Calculated properties

* alpha-Al2O3, Cu interstitial defect, charge 0, spin 1/2, about C1 symmetry, nucleus: O with 4 Al at 1.85 to 2.02 Å, 1.85 Å from the atom with the most spin: PBEsol on HSE06 geometries (remark: this charge is never the stable one) isotropic hyperfine parameter a for ¹⁷O -32.2 MHz, ¹⁷O anisotropic hfi parameter (A∥ − a)/2 -1.46 MHz, ¹⁷O quadrupolar coupling constant CQ 2.32 MHz, N↑ − N↓ in the atom's Voronoi cell 0.013 electrons
* GaInO4Zn (P2/m), substitutional Sn impurity at the Ga site complexed with the Ga vacancy, Ga and Zn ordered in rows, charge -1, spin 1/2, about C1 symmetry, nucleus: O with 3 In at 2.09 to 2.11 Å, 3.17 Å from the atom with the most spin: r2SCAN on HSE06 geometries (remark: this charge is never the stable one; in a test radical the isotropic part was over 25% off the all-electron value) isotropic hyperfine parameter a for ¹⁷O -9.88 MHz, ¹⁷O anisotropic hfi parameter (A∥ − a)/2 -9.10 MHz
* HfO4Si (I4_1/amd), O vacancy, charge +1, spin 1/2, about Cs symmetry, nucleus: O with 1 Si at 1.61 Å and 2 Hf at 2.22 to 2.23 Å, 1.61 Å from the atom with the most spin: DD-PBE0 on HSE06 geometries (remark: this charge is never the stable one) isotropic hyperfine parameter a for ¹⁷O -53.5 MHz, ¹⁷O anisotropic hfi parameter (A∥ − a)/2 -13.6 MHz, ¹⁷O quadrupolar coupling constant CQ 3.73 MHz, N↑ − N↓ in the atom's Voronoi cell 0.085 electrons
* GaN, substitutional O impurity at the N site complexed with the Ga vacancy, charge -1, spin 1/2, about C1 symmetry, nucleus: O with 3 Ga at 1.89 to 1.90 Å, part of the defect, 3.63 Å from the atom with the most spin: r2SCAN on HSE06 geometries (remark: in a test radical the isotropic part was over 25% off the all-electron value) isotropic hyperfine parameter a for ¹⁷O 0.73 MHz, ¹⁷O anisotropic hfi parameter (A∥ − a)/2 -0.34 MHz
* wurtzite ZnO (P63mc), Cu on Zn's site next to a vacancy of Zn, charge -2, spin 1/2, about Cs symmetry, nucleus: O with 4 Zn at 1.96 to 1.99 Å, 4.87 Å from the atom with the most spin, mean of 2 alike: DD-PBE0 on HSE06 geometries isotropic hyperfine parameter a for ¹⁷O -1.21 MHz, ¹⁷O anisotropic hfi parameter (A∥ − a)/2 -0.40 MHz, N↑ − N↓ in the atom's Voronoi cell 0.002 electrons
* monoclinic ZrO2 (P21/c), interstitial N, charge +2, spin 1/2, about C1 symmetry, nucleus: O with 1 N at 1.36 Å and 3 Zr at 2.26 to 2.44 Å, 1.36 Å from the atom with the most spin: DD-PBE0 on HSE06 geometries isotropic hyperfine parameter a for ¹⁷O -13.3 MHz, ¹⁷O anisotropic hfi parameter (A∥ − a)/2 -22.7 MHz, ¹⁷O quadrupolar coupling constant CQ -11.8 MHz, N↑ − N↓ in the atom's Voronoi cell 0.119 electrons
* rutile (O2Ti), H interstitial defect complexed with a H interstitial defect, charge +1, spin 1/2, about C1 symmetry, nucleus: O with 3 Ti at 1.89 to 2.04 Å, 2.04 Å from the atom with the most spin: PBEsol on HSE06 geometries (remark: this charge is never the stable one) isotropic hyperfine parameter a for ¹⁷O 3.69 MHz, ¹⁷O anisotropic hfi parameter (A∥ − a)/2 -1.53 MHz, ¹⁷O quadrupolar coupling constant CQ 1.01 MHz, N↑ − N↓ in the atom's Voronoi cell 0.010 electrons
* α-quartz O2Si (P3_221), substitutional Au impurity at the Si site, charge -2, spin 1/2, about C1 symmetry, nucleus: O with 1 Si at 1.57 Å and 1 Au at 1.97 Å, 1.97 Å from the atom with the most spin, the lower in isotropic coupling's size of 2 such: HSE06 hybrid DFT isotropic hyperfine parameter a for ¹⁷O -12.0 MHz, ¹⁷O anisotropic hfi parameter (A∥ − a)/2 -9.86 MHz, ¹⁷O quadrupolar coupling constant CQ -4.81 MHz, EFG asymmetry (Vxx − Vyy)/Vzz 0.77, N↑ − N↓ in the atom's Voronoi cell 0.061 electrons, local s-channel spin population (PAW-sphere projection) 0.002 electrons
* monoclinic HfO2, substitutional Co impurity at the Hf site, charge +1, spin 1, about C1 symmetry, nucleus: O with 1 Co at 1.86 Å and 2 Hf at 2.08 to 2.09 Å, 1.86 Å from the atom with the most spin: HSE06 hybrid DFT (remark: a lower, rearranged state exists; the ground state is unsure) isotropic hyperfine parameter a for ¹⁷O -1.16 MHz, ¹⁷O anisotropic hfi parameter (A∥ − a)/2 8.05 MHz, ¹⁷O quadrupolar coupling constant CQ -7.65 MHz, EFG asymmetry (Vxx − Vyy)/Vzz 0.34, N↑ − N↓ in the atom's Voronoi cell -0.067 electrons, spin-up minus spin-down p occupation in the atom's PAW sphere -0.059 electrons
* HfO4Zr (Pc), substitutional C impurity at the O site complexed with the O vacancy, polar orthorhombic phase, Hf and Zr in alternate (001) planes, charge +1, spin 1/2, on the O site with 2 Hf and 2 Zr at a mean 2.19 Å and the O site with 2 Hf and 2 Zr at a mean 2.19 Å, about C1 symmetry, nucleus: O with 2 Hf at 2.04 to 2.13 Å and 1 Zr at 2.14 Å, 2.84 Å from the atom with the most spin: DD-PBE0 on HSE06 geometries (remark: this charge is never the stable one) isotropic hyperfine parameter a for ¹⁷O -8.48 MHz, ¹⁷O anisotropic hfi parameter (A∥ − a)/2 -5.72 MHz, ¹⁷O quadrupolar coupling constant CQ 1.47 MHz, N↑ − N↓ in the atom's Voronoi cell 0.038 electrons
* cubic O3Y2, O vacancy, charge -1, spin 1/2, about C1 symmetry, nucleus: O with 4 Y at 2.24 to 2.30 Å, 4.32 Å from the atom with the most spin: DD-PBE0 on HSE06 geometries isotropic hyperfine parameter a for ¹⁷O -9.91 MHz, ¹⁷O anisotropic hfi parameter (A∥ − a)/2 -1.84 MHz, ¹⁷O quadrupolar coupling constant CQ -0.85 MHz, N↑ − N↓ in the atom's Voronoi cell 0.036 electrons
* sinoite (N2OSi2), N on the O site complexed with a H interstitial defect, charge +1, spin 1/2, about Cs symmetry, nucleus: O with 2 Si at 1.61 to 1.63 Å, 4.97 Å from the atom with the most spin, mean of 2 alike: r2SCAN on HSE06 geometries (remark: in a test radical the isotropic part was over 25% off the all-electron value) isotropic hyperfine parameter a for ¹⁷O -3.94 MHz, ¹⁷O anisotropic hfi parameter (A∥ − a)/2 -1.44 MHz
* rutile O2Sn (P4_2/mnm), O vacancy, charge +1, spin 1/2, about C2v symmetry, nucleus: O with 3 Sn at 2.05 to 2.12 Å, 2.05 Å from the atom with the most spin: HSE06 hybrid DFT isotropic hyperfine parameter a for ¹⁷O -116 MHz, ¹⁷O anisotropic hfi parameter (A∥ − a)/2 -10.8 MHz, ¹⁷O quadrupolar coupling constant CQ 7.81 MHz, EFG asymmetry (Vxx − Vyy)/Vzz 0.05, N↑ − N↓ in the atom's Voronoi cell 0.081 electrons, local s-channel spin population (PAW-sphere projection) 0.013 electrons
* β-N4Si3 (P6_3/m), H interstitial defect complexed with an O interstitial defect, charge 0, spin 1/2, about C1 symmetry, nucleus: O with 1 H at 0.97 Å, part of the defect and with the most spin: PBEsol on HSE06 geometries (remark: this charge is never the stable one) isotropic hyperfine parameter a for ¹⁷O -34.9 MHz, ¹⁷O anisotropic hfi parameter (A∥ − a)/2 -88.7 MHz, ¹⁷O quadrupolar coupling constant CQ 9.06 MHz, N↑ − N↓ in the atom's Voronoi cell 0.512 electrons